## disordered RuO2 layer on Ru(0001), with 3.8 OH per nm² (a model of ruthenium's native oxide), (dimethylamino)trimethylsilane adsorbed, A = 1.57 nm², P = 10 Pa
transition-state theory on rev-vdW-DF2//r2SCAN+rVV10 results
remark: not checked against measurements; includes a change of the surface's moments; includes a rearrangement of the surface; its electronic state is in doubt; one patch of a glass that a learned potential made
common logarithm of the fraction of sites occupied by the intact molecule at equilibrium at 250 °C, disregarding reactions: -4.3

## surface reaction Al(CH3)3_ads → Al(CH3)2_ads + CH3_ads at the Al/Co-terminated (110) surface of CoAl
rev-vdW-DF2 results
remark: it probably has a faster way to split; DFT didn't follow the whole path
r(Al···C) of the scissile bond in the transition structure: 2.30 angstrom
magnitude of the TS imaginary frequency with the slab atoms held fixed: 119 cm^-1
net QTAIM charge on the adsorbate in the transition state: 0.06 e
ZPE(TS) − ZPE(reactant state): -0.02 eV

## clean (100) facet of MgO, etch step Br2(g) → Br (on 1 Mg) + Br (on 1 O) (Br2 breaking its Br-Br bond), 1.41 nm² supercell
r2SCAN+rVV10 results
remark: the product is barely a minimum
outward supercell dipole with surface-bound products minus that of the starting surface: -0.94 e Å

## aqueous equilibrium [Zr(OH)2(H2O)6]²⁺ + Cl⁻ + H⁺ ⇌ [ZrCl(OH)(H2O)6]²⁺ + H2O
PBE0-D3(BJ)/SMD//B3LYP-D4 with 12 explicit outer waters results
remark: not checked against measurements, and ωB97M-V/SMD's mean absolute error on binding constants is 1.8 log units
log K value for the reaction at 25 °C: -0.8